{"formula": "MgGePAs", "sg": "I212121", "xc": "HSE06", "volume [Å³/atom]": 23}
{"formula": "Zr2TaS6", "sg": "No. 12", "xc": "r2SCAN+D3(BJ)", "volume [Å³/atom]": 21}
{"formula": "Cu5PdAu6In4", "sg": "No. 69", "xc": "r2SCAN", "volume [Å³/atom]": 16}
{"formula": "Zr4NiGa", "sg": "No. 124", "xc": "r2SCAN+rVV10", "volume [Å³/atom]": 19}
{"formula": "Y2ScNiZn2", "sg": "No. 10", "xc": "r2SCAN+rVV10", "volume [Å³/atom]": 20}
{"formula": "In4Cu4Bi3Sb", "sg": "No. 215", "xc": "PBEsol", "volume [Å³/atom]": 23}
{"formula": "Ru3Ir", "sg": "No. 44", "xc": "r2SCAN", "volume [Å³/atom]": 14}
{"formula": "Pb2SnS3", "sg": "No. 59", "xc": "PBEsol", "volume [Å³/atom]": 25}
{"formula": "SrSnS2", "sg": "Pmn21", "xc": "PBEsol", "volume [Å³/atom]": 25}
{"formula": "CrPd3", "sg": "Pm-3m", "xc": "LDA", "volume [Å³/atom]": 14}
{"formula": "V6Ni3Pt", "sg": "No. 38", "xc": "PBEsol", "volume [Å³/atom]": 12}
{"formula": "Ba2Sr3SnS6", "sg": "No. 5", "xc": "HSE06", "volume [Å³/atom]": 29}
{"formula": "Sc4BiS3", "sg": "No. 47", "xc": "r2SCAN", "volume [Å³/atom]": 20}
{"formula": "CdHg3S4", "sg": "No. 215", "xc": "mBEEF", "volume [Å³/atom]": 26}
{"formula": "Sr2TiO3F2", "sg": "No. 129", "xc": "HSE06", "volume [Å³/atom]": 14}
{"formula": "TiRuFeGe", "sg": "No. 216", "xc": "PET-OMat-S (machine-learned potential)", "volume [Å³/atom]": 13}